First-principles data

Formula	System	Theory	Remark	Binding energy of occupied level 3 (counted from the highest, with levels of like energy grouped) [eV]
gaseous NH3	name: ammonia	G0W0@ωB97X-D3(BJ)//ωB97X-D3(BJ)	not checked against measurements	27.7